DFT results

| compound | system | theory | remark | core-level Zr 3d5/2 binding-energy shift (relative to the substrate's own line) [eV] |
|---|---|---|---|---|
| hydroxylated m-ZrO2(-111) slab with 4.5 bridge-bonded OH per nm² of surface | surface Zr atom (bonded to 6 O, and to O of the adsorbate; 1.7 Å below the adsorbate-free surface's top heavy atom; one of 2 alike) beside the adsorbed product of the step OH* + CF3COOH → O2CCF3* + H2O, 0.75 nm⁻² coverage | HSE06 ΔSCF on r²SCAN+rVV10 geometries | its lab check passed, but had no case like this; the product may have lower forms; less sure for a transition metal in a compound | 0.15 |